DFT results

Calculations on WS3 in P21/c with GGA-PBEsol yield a volume of 24.1 Å³ per atom.
Calculations on spinel ZnGa2O4 in Fd-3m (+1.6% uniaxial strain along [001], other dimensions held) with RS-DDH yield a calculated band gap of 4.77 eV.